With AM05, we obtain for cubic Sc-Co compound ScCo2 in Fd-3m, No. 227 a Sc spin magnetic moment m_s of 0.00 μ_B and a Co spin magnetic moment m_s of 0.00 μ_B.